Computed values

1. gaseous Sn(GeH3)Cl3⁺, doublet, cation of: trichloro(germyl)tin: ωB97X-D3(BJ) tin–germanium distance 2.842 Å, Sn(center)–Cl(ligand) distance 2.252 Å, chlorine–tin–chlorine angle 116 °, minimum Cl-Sn-Ge angle 101 °, maximum bond angle θ(Cl-Sn-Ge) 102 °
2. gaseous Sn(GeH3)Cl3: PBE0-D3(BJ) R(Sn-Ge), central atom-ligand 2.598 Å, R(Sn-Cl), central atom-ligand 2.319 Å, intrinsic atomic orbital charge on the central Sn 1.05 e, q_Bader(Sn), central atom 1.56 e